{"compound": "gas-phase protonolysis TS for WOF4 + HBr → WOBrF3 + HF", "system": "singlet path", "method": "ωB97X-D3(BJ)", "W···F separation in the bond undergoing cleavage [Å]": 2.09, "Mayer bond order for the W-F bond being cleaved": 0.51, "H···Br separation in the bond undergoing cleavage [Å]": 1.73, "Mayer bond order for the H-Br bond being cleaved": 0.47, "incipient W–Br bond distance [Å]": 2.76, "Mayer bond order of the forming W-Br bond": 0.51}
{"compound": "insertion reaction WOF4 + SiF2 → WO(SiF3)F3 in the gas phase", "method": "ωB97X-D3(BJ)", "interatomic distance of the former W–F bond in the product [Å]": 3.50, "Mayer bond index for the cleaved W-F bond in the product": 0.00, "distance between the newly bonded W and Si atoms in the product [Å]": 2.57, "W-Si Mayer BO (bond formed, product)": 0.88, "distance between the newly bonded Si and F atoms in the product [Å]": 1.58, "Si-F Mayer BO (bond formed, product)": 1.18}